Calculated properties

compound & space group & system & functional & remark & reduction of the lattice thermal conductivity at 300 K [%] & added thermal resistivity at 300 K [m K/kW] \\
\hline
4H-silicon carbide & - & Pt_Si defect, 4H polytype, hexagonal (h) Si site, charge -1, 3 unpaired electrons, no free-carrier scattering, 1e20 defects/cm³, averaged over directions & HSE06 (partly with r2SCAN force constants) + T-matrix and Boltzmann transport & the same calculation in r2SCAN missed its lab check on dopants that give free carriers; the defect's scattering is probably a little low; leaves out scattering by the defect's spin or reorientation; from a small supercell, whose images affect the defect strongly & 70 & 4.9 \\
zinc-blende GeSi & F-43m & C on Ge's site, ordered model, neutral, 1e20 defects/cm³ & HSE06 (partly with r2SCAN force constants) + T-matrix and Boltzmann transport & the same calculation in r2SCAN missed its lab check; the real, disordered material conducts heat much less well & 42 & 5.5 \\
alpha-aluminum oxide & - & H_O defect, charge +1, no free-carrier scattering, 1e20 defects/cm³, averaged over directions & r2SCAN + T-matrix and Boltzmann transport & this method missed its lab check on dopants that give free carriers; the defect's scattering is probably a little low & 9.1 & 2.5 \\
ZnInGaO4 & R3m & Al on In's site, ordered model, neutral, 1e20 defects/cm³, averaged over directions & PBEsol (partly with r2SCAN force constants) + T-matrix and Boltzmann transport & the same calculation in r2SCAN missed its lab check; the real, disordered material conducts heat much less well; probably a little high, from the phonon mesh & 7.5 & 3.5 \\